| Crystal | System | Functional | Remark | ¹⁷O C_Q [MHz] |
|---|---|---|---|---|
| amorphous phase of In-Ga-Zn-O with 4:1:1 cation stoichiometry | O atom (bonded to 2 In and 1 Zn; 3.07 Å from the defect) at an O vacancy holding one H (charge -1; as H on metal; the missing O was bonded to 3 In and 1 Zn; nearest metals In at 1.9 Å, Zn at 2.2 Å, In at 2.3 Å, In at 2.5 Å and Ga at 3.2 Å) | HSE06 on r2SCAN geometries | such values missed their lab check; a learned potential made the glass; it may ionize in a larger cell; metals trap two of the electrons, and in HSE06 such forms are almost never as stable as charge +1 | 5.71 |
| amorphous oxide of Ga and Zn in the atomic ratio 2:1 | O atom (bonded to 2 Ga and 1 Zn; 3.64 Å from the defect) (the higher in coupling of 2 such) at interstitial H (charge -1; as H on metal; nearest metals Zn at 1.6 Å, Ga at 1.9 Å, Ga at 2.9 Å, Ga at 2.9 Å and Ga at 3.0 Å) | HSE06 on r2SCAN geometries | such values missed their lab check; a learned potential made the glass; usually not the lowest form at this charge | 4.96 |
| amorphous phase of In-Ga-Zn-O with 2:1:2 cation stoichiometry | O atom (bonded to 2 Ga and 1 Zn; 3.43 Å from the defect) at an O vacancy with one H 3.5 Å away (charge -1; as H on metal; the missing O was bonded to 2 In and 1 Zn; the metals nearest to the vacant site are In at 1.6 Å, Zn at 1.7 Å, Zn at 1.8 Å, In at 3.6 Å and Zn at 4.0 Å) | HSE06 on r2SCAN geometries | such values missed their lab check; a learned potential made the glass; metals trap two of the electrons, and in HSE06 such forms are almost never as stable as charge +1 | 4.06 |
| amorphous In-Zn oxide (In:Zn = 5:1) | O atom (bonded to 2 In and 2 Zn; 3.25 Å from the defect) at an O vacancy (charge +2; the missing O was bonded to 2 In and 2 Zn; nearest metals Zn at 2.3 Å, In at 2.4 Å, In at 2.4 Å, Zn at 2.7 Å and In at 3.8 Å) | LAK on r2SCAN geometries | such values missed their lab check; a learned potential made the glass | 1.25 |